Y5Si3/Si (001), with P segregated at the interface by r2SCAN => γ_int -0.04 J/m^2
TiH2/Si (110) by r2SCAN => γ_int 0.94 J/m^2
film of Ti5Al2C3 (0001) on MgSe (100) by r²SCAN+rVV10 (remark: this method failed a lab check: work of separation) => work of separation per unit area 1.99 J/m^2
F-43m GaSb(100) on I-42d MgSiAs2(101) by r²SCAN+rVV10 => work of separation per unit area 1.17 J/m^2, shortest interatomic distance across the interface 2.45 Å, interfacial dipole shift 0.04 eV
Fm-3m SnF3(111) on R-3m Ba3Nb2O8(0001) by r²SCAN+rVV10 => work of separation per unit area 1.30 J/m^2, shortest interatomic distance across the interface 2.14 Å, interfacial dipole shift 2.73 eV
Rh (001) in contact with rutile-structured OsO2 (110) by r²SCAN+rVV10 => interface separation energy 2.70 J/m^2, effective work of adhesion min(W_sep, 2γ_metal) 2.70 J/m^2, wetting angle θ 97 °, metal–substrate distance 1.50 Å
film of CuInSe2 (110) on MgGeAs2 (110) by r²SCAN+rVV10 => work of separation per unit interface area 1.33 J/m^2, shortest interatomic distance across the interface 2.35 Å, potential step due to the interface dipole 0.13 eV
film of Mo2GaC (10-10) on NdTe (100) by r²SCAN+rVV10 => work of separation per unit area 1.33 J/m^2, shortest interatomic distance across the interface 2.54 Å, V_CPD 1.11 eV
Pt3Pb/GaN (0001) by r2SCAN => γ_int 0.78 J/m^2
Ca (001) in contact with TaN (001) (rock salt type) by r²SCAN+rVV10 => metal–substrate distance 2.28 Å
interfacial Bi occupying Ge or Si lattice sites in the SiO2/Si0.5Ge0.5(001) heterostructure, 1.62 × 10¹⁴ atoms per square centimeter by r2SCAN (remark: energies inside the insulator are largely the cost of charging the slab; an idealized interface; this method failed its lab check) => relative energy of the impurity substituting for O at the interface, referenced to the main interface site 0.06 eV, ΔE (substituting for Si in bulk SiO2, relative to the main interface site) 5.52 eV, ΔE (substituting for O in bulk SiO2, relative to the main interface site) 0.49 eV
film of Ti3Al (0001) on rhombohedral Ga2O3 (0001) by r²SCAN+rVV10 => shortest interatomic distance across the interface 2.18 Å, interfacial dipole shift 0.75 eV